Simulation summary

CaAu10Bi [Pmmm] by r2SCAN -> interband imaginary permittivity ε″ at 3 eV 9.7, interband imaginary permittivity ε″ at 5 eV 5.5
Ba5SrAu5 [C2/m] by r2SCAN -> K$_0$ 26 GPa
rhombohedral Sc$_4$CoPd$_2$Ag [R$\bar{3}$m] by r2SCAN (remark: metallic, and in good metals electrons carry most of the heat) -> K/μ 2.48, longitudinal speed of sound 4.99 km/s, v$_t$ 2.56 km/s, Debye velocity 2.86 km/s, θ$_D$ 326 K, κ$_{min}$ 0.82 W/m-K
Ag2CuVTe4 [P-42m] by r2SCAN+rVV10 -> valence-band hole effective mass within the ab plane 0.40 mₑ, hole effective mass along c 3.3 mₑ
orthorhombic BaLuCuSe$_3$ [Cmcm] by r2SCAN+rVV10 -> average atomic basin volume of barium from Bader analysis 26.2 Å^3, average atomic basin volume of lutetium from Bader analysis 14.2 Å^3, average atomic basin volume of copper from Bader analysis 14.2 Å^3, average atomic basin volume of selenium from Bader analysis 31.2 Å^3
triclinic CsMnCr$_2$O$_8$ [P$\bar{1}$] by r2SCAN+U -> mean atomic volume 16.5 A^3/atom
rhombohedral SrPbU$_2$O$_8$ [R$\bar{3}$m] by r2SCAN -> Sr-site V$_{zz}$ -2.31 ×10²¹ V/m², asymmetry parameter η of the Sr EFG tensor 0.00, magnitude of the Sr quadrupole coupling constant 17.0 MHz, position of the highest-frequency peak in the strontium NQR spectrum 2.84 MHz, Pb-site V$_{zz}$ 0.167 ×10²¹ V/m², asymmetry parameter η of the Pb EFG tensor 0.00
K2RuTe3O12 [R-3m] by r2SCAN -> Néel point 46 K, mean-field transition temperature T$_{MF}$ 66 K, paramagnetic Curie temperature θ$_p$ -75 K, magnon bandwidth W 18 meV, largest spin-wave velocity 16 km/s, lowest magnon velocity 7.3 km/s
hexagonal BaYZn$_2$Ge$_2$ [P6$_3$/mmc] by r2SCAN -> mean atomic volume 23.6 A^3/atom
rhombohedral KBa$_2$Os$_3$O$_{12}$ [R$\bar{3}$m] by r2SCAN -> mean atomic volume 14.2 A^3/atom
tetragonal Zr$_5$Al$_2$Sb [I4/mcm] by r2SCAN -> calculated band gap with SOC 0.00 eV
orthorhombic SrPtCuIn$_5$ [Imm2] by r2SCAN -> Pt 5d electron count per atom (filled states) 9.1, band center ε_5d − E$_F$ of occupied Pt states -3.52 eV, Cu 3d electron count per atom (filled states) 9.7, band center ε_3d − E$_F$ of occupied Cu states -3.44 eV, In 5s electron count per atom (filled states) 1.2, band center ε_5s − E$_F$ of occupied In states -5.77 eV
tetragonal Ti$_4$CoNi [P4/mmm] by r2SCAN -> nearest-neighbour bond length d(Ti–Co) 2.59 Å, nearest-neighbour bond length d(Ti–Ni) 2.61 Å
monoclinic KAgPuCl$_5$ [C2/c] by r2SCAN+U -> nearest-neighbour bond length d(Ag–Cl) 2.56 Å, nearest-neighbour bond length d(Pu–Cl) 2.71 Å, nearest-neighbour bond length d(K–Cl) 3.12 Å
triclinic CsHI$_4$ [P$\bar{1}$] by r2SCAN+rVV10 -> distance to the convex hull 37 meV per atom, cohesive energy per atom 2.09 eV atom⁻¹, volumetric mass density 4.18 g cm⁻³, energy of formation including the spin-orbit interaction -0.595 eV atom⁻¹
monoclinic Mo$_2$Rh$_3$Ir$_3$ [Pm] by r2SCAN -> D(E$_F$) with spin-orbit interaction 0.68 per eV per atom
orthorhombic Li$_2$(NH$_3$BH$_3$)(BH$_4$)$_2$ [Pnma] by r2SCAN -> m$_h$* along b 1.6 mₑ, m*$_h$,a 6.0 mₑ, hole effective mass along c 11 mₑ
tetragonal Ag$_9$In$_2$Sn [P4/mmm] by r2SCAN -> plasma frequency 7.39 eV, root mean square (RMS) electron velocity on the Fermi surface 11.6 ×10⁵ m/s, ρ$_{0λ}$ product 10.9 ×10⁻¹⁶ Ω m², lowest plasma frequency ω$_p$ 7.13 eV, ħω_p (max) 7.52 eV, figure of merit ρλ along the optimal transport axis 10.4 ×10⁻¹⁶ Ω m²
monoclinic HfZrMnSi$_2$ [C2/m] by r2SCAN (remark: metallic, and in good metals electrons carry most of the heat) -> K/μ 1.43, longitudinal speed of sound 5.89 km/s, v$_t$ 3.54 km/s, Debye velocity 3.92 km/s, θ$_D$ 458 K, κ$_{min}$ 1.1 W/m-K
triclinic C$_{22}$H$_{32}$S$_4$ [P$\bar{1}$] by r2SCAN+rVV10 -> nearest-neighbour bond length d(C–H) 1.09 Å, C–C nearest-neighbor distance 1.34 Å, nearest-neighbour bond length d(C–S) 1.74 Å
orthorhombic CaSn$_4$ [Cmcm] by r2SCAN -> K$_0$ 47 GPa
tetragonal TiNb$_2$Au [P4/mmm] by r2SCAN -> interband imaginary permittivity ε″ at 3 eV 17, interband imaginary permittivity ε″ at 5 eV 7.1
Li₃Pm₂TmSe₆ [C2/m, #12] by HSE06 (remark: 4f levels left out) -> calculated smallest direct gap 2.80 eV
tetragonal BaMg$_2$In$_2$ [P4/nmm] by r2SCAN -> K$_0$ 35 GPa
tetragonal ordered Cs$_{0.5}$K$_{1.5}$S [P$\bar{4}$m2] by HSE06 -> calculated VBM–CBM gap 2.94 eV
orthorhombic V$_2$O$_3$F [Amm2] by HSE06 -> calculated VBM–CBM gap 2.12 eV
monoclinic Li$_3$YPu$_2$S$_6$ [C2/m] by r2SCAN -> nearest-neighbour bond length d(Li–S) 2.71 Å, nearest-neighbour bond length d(Y–S) 2.74 Å, nearest-neighbour bond length d(Pu–S) 2.79 Å
tetragonal YHfCu$_2$ [P4/mmm] by r2SCAN -> mean atomic volume 18.7 A^3/atom
orthorhombic La$_5$RuSn$_2$ [Pbam] by r2SCAN (remark: metallic, and in good metals electrons carry most of the heat) -> K/μ 2.10, longitudinal speed of sound 3.46 km/s, v$_t$ 1.87 km/s, Debye velocity 2.09 km/s, θ$_D$ 196 K, κ$_{min}$ 0.40 W/m-K
tetragonal K$_4$InPu$_3$O$_{12}$ [I4/mmm] by r2SCAN -> calculated VBM–CBM gap 0.56 eV
triclinic Co$_2$Fe$_3$V(PO$_4$)$_6$ [P1] by r2SCAN+U shifted to the HSE06 gap -> principal refractive index at 589 nm (axis inclined 33° to c) 2.09, real part of the refractive index at 589 nm with the electric field 55° off the b axis 2.18, refractive index for 589 nm light polarised at an angle of 52° to the a-axis 2.20
tetragonal Sr$_5$Ca$_4$ [I4/mmm] by r2SCAN -> average atomic basin volume of strontium from Bader analysis 40.5 Å^3, average atomic basin volume of calcium from Bader analysis 62.6 Å^3